First-principles data

According to LCBOP (force field), hexagonal diamond (carbon) ((0001) biaxial strain, ε = +0.8%) has an energy relative to the unstrained cell of 2.760 meV/atom and a mean in-plane stress, positive in tension of 9.601 GPa.

At the PBE level, Ti2HfCN2 (P3m1, No. 156) (+3% strain along [0001], no Poisson relaxation) shows a mean distance to the nearest neighbour of 2.194 Å, a shortest distance from Ti to its first shell of neighbours of 2.164 Å and a longest distance from Ti to its first shell of neighbours of 2.248 Å.